Simulation summary

DFT (r2SCAN) predicts that Sn1 W8 (I4/mmm) has a density ρ of 17.90 g/cm3, an average nearest-neighbor distance of 2.718 angstrom, a unit-cell parameter a of 9.599 angstrom, a lattice constant c of 3.201 angstrom and an average distance from W to its 2 nearest neighbors of 2.703 angstrom.

DFT (r2SCAN) predicts that Cd2 P4 Pb1 Sn1 (I-4) has a density ρ of 5.329 g/cm3, an average nearest-neighbor distance of 2.550 angstrom, a unit-cell parameter a of 5.972 angstrom, a lattice constant c of 11.79 angstrom, an average distance from Sn to its 4 nearest neighbors of 2.524 angstrom and an average distance from Pb to its 4 nearest neighbors of 2.619 angstrom.

hybrid DFT (HSE06) predicts that K1 Na1 O1 (Cmmm) has a density ρ of 2.074 g/cm3, an average nearest-neighbor distance of 2.386 angstrom, an average distance from K to its 3 nearest neighbors of 2.633 angstrom and an average distance from Na to its 3 nearest neighbors of 2.333 angstrom.

hybrid DFT (HSE06) gives CdAl4SbAsP2Se (Pm) a density ρ of 3.867 g/cm3, an average nearest-neighbor distance of 2.436 angstrom, a unit-cell parameter a of 7.035 angstrom, a unit-cell parameter b of 4.057 angstrom, a lattice constant c of 16.95 angstrom and an angle between the a and c axes of the conventional cell of 97.92 degrees.

r2SCAN+D3(BJ) predicts that ordered Ta0.75Nb0.25S2 (Imm2) has a density ρ of 6.423 g/cm3, an average nearest-neighbor distance of 2.462 angstrom, a unit-cell parameter a of 3.321 angstrom, a unit-cell parameter b of 24.10 angstrom, a lattice constant c of 5.764 angstrom and an average distance from Ta to its 6 nearest neighbors of 2.466 angstrom.

hybrid DFT (HSE06) gives MnZnGa4O8 (F-43m) a density ρ of 5.890 g/cm3, an average nearest-neighbor distance of 1.995 angstrom, a unit-cell parameter a of 8.409 angstrom, an average distance from Zn to its 4 nearest neighbors of 1.997 angstrom and an average distance from Mn to its 4 nearest neighbors of 2.024 angstrom.

DFT (r2SCAN) predicts that Ag3 Au1 Mg2 Y2 (I4mm) has a density ρ of 7.415 g/cm3, an average nearest-neighbor distance of 2.934 angstrom, a unit-cell parameter a of 4.900 angstrom, a lattice constant c of 13.94 angstrom, an average distance from Au to its 14 nearest neighbors of 3.201 angstrom and an average distance from Ag to its 14 nearest neighbors of 3.210 angstrom.

hybrid DFT (HSE06) predicts that Ca3PCl3 (Pm-3m) has a density ρ of 2.308 g/cm3, an average nearest-neighbor distance of 2.851 angstrom, a unit-cell parameter a of 5.701 angstrom and an average distance from Cl to its 4 nearest neighbors of 2.851 angstrom. Experimentally, it has a = 5.683 Å (Mg3NF3 type, powder, X-ray diffraction).

DFT (r2SCAN) gives Ba3 Ga1 Ge6 Pd3 Si2 (Fmm2) a density ρ of 6.701 g/cm3, an average nearest-neighbor distance of 2.710 angstrom, a unit-cell parameter a of 6.426 angstrom, a unit-cell parameter b of 19.39 angstrom, a lattice constant c of 10.29 angstrom and an average distance from Si to its 5 nearest neighbors of 2.624 angstrom.

DFT (r2SCAN) predicts that Cl1 Ge1 I3 Rb2 (Immm) has a density ρ of 3.837 g/cm3, an average nearest-neighbor distance of 3.090 angstrom, a unit-cell parameter a of 5.252 angstrom, a unit-cell parameter b of 5.811 angstrom, a lattice constant c of 18.71 angstrom and an average nearest-neighbor distance for iodine atoms of 2.996 angstrom.

DFT (r2SCAN) predicts that Ag1 Al9 Cu5 (C2) has a density ρ of 5.206 g/cm3, an average nearest-neighbor distance of 2.570 angstrom, a unit-cell parameter a of 4.723 angstrom, a unit-cell parameter b of 13.32 angstrom, a lattice constant c of 6.789 angstrom and an angle between the a and c axes of the conventional cell of 93.12 degrees.

DFT (r2SCAN) predicts that Al4 Ca2 Pd3 Pt3 (Cmmm) has a density ρ of 8.561 g/cm3, an average nearest-neighbor distance of 2.648 angstrom, a unit-cell parameter a of 5.602 angstrom, a unit-cell parameter b of 9.713 angstrom, a lattice constant c of 7.790 angstrom and an average distance from Pt to its 8 nearest neighbors of 2.667 angstrom.

DFT-PBEsol predicts that Co2 Fe6 Mn3 Ni4 (P-1) (remark: doubtful) has a density ρ of 9.151 g/cm3, an average nearest-neighbor distance of 2.428 angstrom, a unit-cell parameter a of 4.223 angstrom, a unit-cell parameter b of 4.224 angstrom, a lattice constant c of 10.11 angstrom and an average distance from Co to its 12 nearest neighbors of 2.449 angstrom.

hybrid DFT (HSE06) predicts that ordered AgTa0.25Nb0.75O3 (Im-3m) has a density ρ of 7.284 g/cm3, an average nearest-neighbor distance of 2.139 angstrom, a unit-cell parameter a of 7.904 angstrom, an average distance from Ta to its 6 nearest neighbors of 1.978 angstrom and an average distance from Nb to its 6 nearest neighbors of 1.975 angstrom.

DFT-PBEsol predicts that Cd6MgMnS4Se4 (P2/m) has a density ρ of 6.103 g/cm3, an average nearest-neighbor distance of 2.686 angstrom, a unit-cell parameter a of 6.690 angstrom, a unit-cell parameter b of 3.850 angstrom, a lattice constant c of 12.85 angstrom and an angle between the a and c axes of the conventional cell of 100.1 degrees.

DFT (r2SCAN) gives ordered Ga0.5Al0.25In0.25As0.75Sb0.25 (Cm) a density ρ of 5.074 g/cm3, an average nearest-neighbor distance of 2.522 angstrom, an average distance from Al to its 4 nearest neighbors of 2.523 angstrom and an average distance from In to its 4 nearest neighbors of 2.653 angstrom.

DFT (r2SCAN) predicts that Ca2 Pd1 Pt2 Sr2 (R3m) has a density ρ of 6.824 g/cm3, an average nearest-neighbor distance of 3.081 angstrom, a unit-cell parameter a of 5.058 angstrom, a lattice constant c of 24.78 angstrom, an average distance from Ca to its 5 nearest neighbors of 3.092 angstrom and an average distance from Sr to its 5 nearest neighbors of 3.099 angstrom.

DFT (r2SCAN) gives La2 P1 Te1 (Pmmn) a density ρ of 5.841 g/cm3, an average nearest-neighbor distance of 3.007 angstrom, a unit-cell parameter a of 4.355 angstrom, a unit-cell parameter b of 6.290 angstrom, a lattice constant c of 9.059 angstrom and an average distance from P to its 6 nearest neighbors of 3.023 angstrom.

DFT (r2SCAN) predicts that Al2 Cd1 Ir1 (Cmcm) has a density ρ of 8.577 g/cm3, an average nearest-neighbor distance of 2.585 angstrom, a unit-cell parameter a of 3.777 angstrom, a unit-cell parameter b of 9.715 angstrom, a lattice constant c of 7.567 angstrom and an average distance from Al to its 12 nearest neighbors of 2.916 angstrom.

hybrid DFT (HSE06) gives As3 Bi1 F4 Sr4 Zn4 (I4mm) a density ρ of 5.709 g/cm3, an average nearest-neighbor distance of 2.546 angstrom, a unit-cell parameter a of 5.919 angstrom, a lattice constant c of 18.62 angstrom, an average distance from Bi to its 4 nearest neighbors of 2.774 angstrom and an average distance from As to its 4 nearest neighbors of 2.586 angstrom.

DFT (r2SCAN) predicts that Ba2CaPbSe4 (P2/m) has a density ρ of 5.410 g/cm3, an average nearest-neighbor distance of 3.123 angstrom, a unit-cell parameter a of 7.760 angstrom, a unit-cell parameter b of 4.496 angstrom, a lattice constant c of 7.815 angstrom and an angle between the a and c axes of the conventional cell of 109.4 degrees.

hybrid DFT (HSE06) gives Al3 Ga3 S6 Se2 Te1 (Cm) a density ρ of 3.571 g/cm3, an average nearest-neighbor distance of 2.321 angstrom, a unit-cell parameter a of 12.93 angstrom, a unit-cell parameter b of 11.15 angstrom, a lattice constant c of 5.460 angstrom and an angle between the a and c axes of the conventional cell of 114.8 degrees.

DFT-PBEsol gives As1 Cu1 Li1 Na1 (Ama2) a density ρ of 3.821 g/cm3, an average nearest-neighbor distance of 2.589 angstrom, a unit-cell parameter a of 5.090 angstrom, a unit-cell parameter b of 6.897 angstrom, a lattice constant c of 8.337 angstrom and an average distance from Na to its 15 nearest neighbors of 3.158 angstrom.

DFT (r2SCAN) predicts that La4Co2Si3Ge (Cm) has a density ρ of 6.124 g/cm3, an average nearest-neighbor distance of 2.622 angstrom, a unit-cell parameter a of 11.13 angstrom, a unit-cell parameter b of 4.183 angstrom, a lattice constant c of 10.91 angstrom and an angle between the a and c axes of the conventional cell of 117.6 degrees.